Computed values

formula  space group  case  method  remark  result
AlMo3  #223  Ag dissolved, chemical-potential range limited by precipitation of the pure elements or by vacancies forming spontaneously, without other compounds as competing phases  PBEsol on r2SCAN geometries  the same calculation in r2SCAN missed its lab check; this route is in doubt  activation energy for Mo-vacancy-mediated diffusion at equilibrium under Mo-rich conditions, referenced to the most stable site 6.68 eV; equilibrium activation energy Q for diffusion via Mo vacancies in the Al-rich limit, measured from its lowest-energy site 5.37 eV
Mo2C (dimolybdenum carbide)  #60  Bi dissolved, chemical-potential range limited by precipitation of the pure elements or by vacancies forming spontaneously, without other compounds as competing phases  RPBE on r2SCAN geometries  the same calculation in r2SCAN missed its lab check; this route is in doubt  activation energy for Mo-vacancy-mediated diffusion at equilibrium under Mo-rich conditions, referenced to the most stable site 4.44 eV; equilibrium activation energy Q for diffusion via Mo vacancies in the C-rich limit, measured from its lowest-energy site 4.16 eV
MoN (molybdenum mononitride)  #62  Nb dissolved, chemical-potential range limited by precipitation of the pure elements or by vacancies forming spontaneously, without other compounds as competing phases  RPBE on r2SCAN geometries  the same calculation in r2SCAN missed its lab check; the perfect host can distort, which makes this less sure; this route is in doubt  activation energy for Mo-vacancy-mediated diffusion at equilibrium under Mo-rich conditions, referenced to the most stable site 3.23 eV; equilibrium activation energy Q for diffusion via Mo vacancies in the N-rich limit, measured from its lowest-energy site 2.79 eV
MoP (molybdenum phosphide)  #187  Si dissolved, chemical-potential range limited by precipitation of the pure elements or by vacancies forming spontaneously, without other compounds as competing phases  r²SCAN  this method missed its lab check; this route is in doubt  activation energy for Mo-vacancy-mediated diffusion at equilibrium under Mo-rich conditions, referenced to the most stable site 9.93 eV; equilibrium activation energy Q for diffusion via Mo vacancies in the P-rich limit, measured from its lowest-energy site 5.69 eV
Mo3Si (trimolybdenum silicide)  #223  Bi dissolved, chemical-potential range limited by precipitation of the pure elements or by vacancies forming spontaneously, without other compounds as competing phases  optB86b-vdW on r2SCAN geometries  the same calculation in r2SCAN missed its lab check; this route is in doubt  activation energy for Mo-vacancy-mediated diffusion at equilibrium under Mo-rich conditions, referenced to the most stable site 6.06 eV; equilibrium activation energy Q for diffusion via Mo vacancies in the Si-rich limit, measured from its lowest-energy site 4.02 eV